Calculated properties

At the r²SCAN level, Ni2In3Sn in Fmm2 shows a density of 8.708 g/cm³, a mean distance to the nearest neighbour of 2.719 Å, a mean distance from In to its 15 nearest neighbours of 3.166 Å and a mean distance from Sn to its 15 nearest neighbours of 3.165 Å.